{"formula": "CePdAs2", "sg": "P4/nmm", "xc": "PBEsol", "mean atomic volume [A^3/atom]": 19.3}
{"formula": "Sc2O3", "sg": "Pbca", "case": "+3.6% equibiaxial strain in (100), other strain components zero", "xc": "r2SCAN", "conduction-band effective mass [m_0]": 2.82}